Simulation summary

Formula; System; Functional; net upward shift of the aluminum atom 8.53 fs into the trajectory [Å]; net upward shift of the aluminum atom 17.57 fs into the trajectory [Å]; net upward shift of the aluminum atom 25.48 fs into the trajectory [Å]; net upward shift of the aluminum atom 35.68 fs into the trajectory [Å]; net upward shift of the aluminum atom 47.13 fs into the trajectory [Å]; net upward shift of the aluminum atom 58.12 fs into the trajectory [Å]
initially bare Al(110), then modified (added O: 1.1 per nm²); recoil ejection of Al from the surface, kick along the outward normal to the Al atom, which has 6 Al-Al and 1 Al-O bonds to the surface and lies 0.43 Å below the highest atom, 0.90 nm² cell at 0 K, one trajectory after a recoil of 5.551 eV; r²SCAN molecular dynamics; 0.53; 1.07; 1.52; 2.05; 2.58; 3.01